LAK on r2SCAN geometries run on amorphous InGaZnO4 generated with a cooling rate of 270 K/ps, O atom (bonded to 2 Ga and 2 Zn; 2.48 Å from the defect) at interstitial H (charge +1; as a hydroxyl; nearest metals Ga at 2.3 Å, Zn at 2.5 Å, Zn at 2.6 Å, Ga at 2.6 Å and Zn at 2.8 Å) (remark: such values missed their lab check; a learned potential made the glass; includes a lasting rearrangement of the glass) finished: quadrupole coupling C_Q of ¹⁷O = 3.57 MHz